Crystal	Symmetry	Case	Theory	Density of states within about 0.2 eV of the Fermi level [states/eV per atom]
V5Al	Cmmm	(100) surface, 8.6 Å film	rev-vdW-DF2	1.261